First-principles data

Task: estimate the r²SCAN ΔSCF on r²SCAN+rVV10 geometries result for an N atom (bonded to 2 C and Ta; N-C 1.45 to 1.46 Å, N-Ta 2.04 Å; one of 2 alike) of intact adsorbed Ta(NMe2)5 on O-covered Ir(111) (0.25 ML, fcc sites, 2×2) (coverage 0.98 × 10¹⁴ cm⁻²) (remark: not checked against measurements; at best metastable, as a reacted form is lower).
Answer: initial-state part of the N 1s shift (relative to N bonded to 2 C and Ta in gaseous Ta(NMe2)5, which has several such atoms, after adding the adsorbate-free surface's work function) 2.10 eV

Q: What does r²SCAN ΔSCF on r²SCAN+rVV10 geometries give for an N atom (bonded to 3 F, and to Hf of the surface) of intact adsorbed NF3 on bare monoclinic HfO2(-111) (coverage 0.76 per nm²) (remark: not checked against measurements; at best metastable, as a reacted form is lower)?
A: The initial-state contribution to the nitrogen 1s chemical shift from nitrogen with 3 bonded fluorine neighbours in NF3 vapour is 1.05 eV.

Task: estimate the r²SCAN ΔSCF on r²SCAN+rVV10 geometries result for an N atom (in a molecule with no bond to the surface; bonded to 2 C and Si) of intact adsorbed SiH3(NiPr2) on clean (111) surface of rhodium (coverage 1.01 × 10¹⁴ cm⁻²) (remark: not checked against measurements; at best metastable, as a reacted form is lower).
Answer: initial-state part of the N 1s shift (relative to N bonded to 2 C and Si in gaseous SiH3(NiPr2), after adding the adsorbate-free surface's work function) 0.93 eV

Q: What does r²SCAN ΔSCF on r²SCAN+rVV10 geometries give for an N atom (in a molecule with no bond to the surface; bonded to 2 C and Si) of intact adsorbed SiMe3(NMe2) on Ru(0001) with 1 ML of H in fcc sites (coverage 0.99 × 10¹⁴ cm⁻²) (remark: not checked against measurements)?
A: The initial-state N 1s CLS (ref.: N bonded to 2 C and Si in gas-phase DMATMS, work function Φ of the adsorbate-free surface added) is 0.86 eV.

Q: What does r²SCAN ΔSCF on r²SCAN+rVV10 geometries give for an N atom (in C6H17N2OZr; bonded to 2 C and Zr; one of 2 alike) of the adsorbed product of the step O-Zr(NEtMe)3* + H2O → O-Zr(NEtMe)2(OH)* + HNEtMe (earlier: Zr(NEtMe)4 binds at O-H and loses NEtMe as HNEtMe) on hydroxylated hexagonal La2O3(0001), with 10.0 OH per nm² (coverage 0.83 per nm²) (remark: not checked against measurements; one of several forms of this termination; the surface is metastable, as it has a lower form; the product may have lower forms)?
A: The initial-state part of the N 1s shift (relative to N bonded to 2 C and Zr in gaseous Zr(NEtMe)4) is -0.88 eV.

Task: estimate the r²SCAN ΔSCF on r²SCAN+rVV10 geometries result for an N atom (in a molecule with no bond to the surface; bonded to N and C) of intact adsorbed benzotriazole on β-Si3N4 (0001) facet functionalized with NH2 at 6.0/nm² and NH at 6.0/nm² (coverage 0.67 × 10¹⁴ cm⁻²) (remark: not checked against measurements).
Answer: initial-state part of the N 1s shift (relative to N bonded to N and C in gaseous benzotriazole) -0.71 eV

Task: estimate the r²SCAN ΔSCF on r²SCAN+rVV10 geometries result for an N atom (in C6H18N3Ti; bonded to 2 H and Ti) of the adsorbed product of the step N-Ti(NEtMe)3* + NH3 → N-Ti(NH2)(NEtMe)2* + HNEtMe (earlier: Ti(NEtMe)4 binds at N-H and loses NEtMe as HNEtMe) on NH/TiN(111) (1 ML, bulk-continuation N sites) (coverage 1.08 × 10¹⁴ cm⁻²) (remark: not checked against measurements; an idealized termination; the product may have lower forms).
Answer: nitrogen 1s chemical shift (initial-state part, relative to nitrogen bonded to 3 H in NH3 vapour, after adding the work function of the surface without adsorbates) -1.64 eV

Q: What does r²SCAN ΔSCF on r²SCAN+rVV10 geometries give for an N atom (bonded to 2 C and Zr) of intact adsorbed ZrCp(NMe2)3 on clean (111) surface of aluminum (coverage 0.91 × 10¹⁴ cm⁻²) (remark: not checked against measurements; partly dissociated, with a bond stretched by over 18%)?
A: The initial-state part of the N 1s shift (relative to N bonded to 2 C and Zr in gaseous ZrCp(NMe2)3, a mean over 3 such atoms, after adding the adsorbate-free surface's work function) is 1.53 eV.